DFT results

Compound & Case & Theory & Remark & Result \\
\hline
Ge-O hydrolysis step in acidic wet etching of GeO$_2$ (modeled by the Ge(OGeH$_3$)$_2$(OH)-OGeH$_3$ cluster) with aqueous H$_3$O⁺ & 3 additional explicit H₂O, etchant at 1 mol L⁻¹, associative reaction path & ωB97M-V/SMD//B3LYP-D4 & this method missed its lab check; the change with temperature is unreliable; probably too high, as the hydronium must stay beside the bond & effective activation Gibbs energy at 80 °C (maximum rise above the lowest preceding minimum, reactants included) 57.4 kJ/mol; log10 of the per-bond transition state theory rate in s⁻¹ at 80 °C in 1 M etchant 4.4; effective activation Gibbs energy at 160 °C (maximum rise above the lowest preceding minimum, reactants included) 75.1 kJ/mol; log10 of the per-bond transition state theory rate in s⁻¹ at 160 °C in 1 M etchant 3.9 \\
silicon oxidation by aqueous H$_2$O$_2$ in the cluster approximation (Si-Si bond of Si(SiH$_3$)(OH)$_2$-SiH$_3$) & 2 additional explicit water molecules, 1 M etchant, stepwise oxidation & ωB97M-V/SMD//B3LYP-D4 & this method missed its lab check; the change with temperature is unreliable & effective activation Gibbs energy at 80 °C (maximum rise above the lowest preceding minimum, reactants included) 94.9 kJ/mol; log10 of the per-bond transition state theory rate in s⁻¹ at 80 °C in 1 M etchant -1.2 \\